Formula  Symmetry  System  Theory  Remark  Isotropic HFCC of ⁷Li [MHz]  Anisotropic ⁷Li hyperfine constant b (A∥ = a + 2b) [MHz]  Quadrupole coupling constant χ(⁷Li) [MHz]  Atomic spin population (Voronoi partitioning) [electrons]
AlN  -  Li$_{\mathrm{Al}}$–S$_{\mathrm{N}}$ center, charge +2, spin 3/2, about C3v symmetry, nucleus: Li with 4 N at 2.05 to 2.19 Å, 1 S at 2.30 Å and 3 Al at 2.58 Å, part of the defect, 2.05 Å from the atom with the most spin  PBEsol on HSE06 geometries  the ground state is unsure  5.20  -1.35  -0.05  0.082
ZnO  -  Li$_{\mathrm{Zn}}$–Li$_{\mathrm{Zn}}$ center, charge -1, spin 1/2, about C1 symmetry, nucleus: Li with 4 O at 1.92 to 2.04 Å, part of the defect, 2.04 Å from the atom with the most spin  PBEsol on HSE06 geometries  -  -1.89  1.32  -0.09  -0.001
GaN  -  Li$_{\mathrm{Ga}}$–Si$_{\mathrm{Ga}}$ center, charge +1, spin 1, about C1 symmetry, nucleus: Li with 4 N at 1.93 to 2.31 Å, part of the defect, 2.23 Å from the atom with the most spin  DD-PBE0 on HSE06 geometries  -  -6.06  -1.39  0.39  0.057
InGaZnO4  P2/m  Li on Zn's site next to Zn on Ga's site, Ga and Zn ordered in rows, charge +1, spin 3/2, about C1 symmetry, nucleus: Li with 5 O at 1.91 to 2.31 Å, part of the defect, 1.97 Å from the atom with the most spin  DD-PBE0 on HSE06 geometries  -  -2.21  1.05  0.13  -0.009